Simulation summary

Within PW91, the neutral silicon self-interstitial in HfSiC2 (space group #160) (28-atom cell, from the pure elements) (remark: doubtful: it includes the strain energy of another functional's geometry) is found to have a formation energy of 1.7 eV.

A neutral molybdenum-site vacancy (site 1 of 2) in ordered W0.5Mo0.5N (space group #156) (32-atom cell, from the pure elements) was studied in MACE-MPA-0 (machine-learned potential), where its formation energy equals 0.8 eV.

Within GGA-PBE, a neutral zirconium-site vacancy in zirconium tantalum carbide (Zr2Ta5C7) (space group #12) (28-atom cell, from the pure elements) (remark: doubtful: it includes the strain energy of another functional's geometry) is found to have a formation energy of 5.1 eV.

Within PW91, neutral antisite silicon on the magnesium sublattice (site 1 of 2) in Mg4GeSiO8 (space group #156) (28-atom cell, from the pure elements) (remark: doubtful: it includes the strain energy of another functional's geometry) is found to have a formation energy of 5.3 eV.